Calculated properties

formula; space group; case; functional; n-type Fermi surface complexity factor Nv*K* at 10²⁰ cm⁻³ and 300 K; peak σS² along the most favorable axis relative to σS² along the least favorable axis at equal n-type doping (300 K); Nv*K* for holes (p = 10²⁰ cm⁻³, T = 300 K); thermoelectric power factor (PF) anisotropy ratio, best/worst axis, with hole doping optimised for the best axis (T = 300 K)
TaNb3Fe4Ru4Al4; P-43m; temperature: 300, doping: 20; r2SCAN meta-GGA; 1.9; 1.0; 3.7; 1.0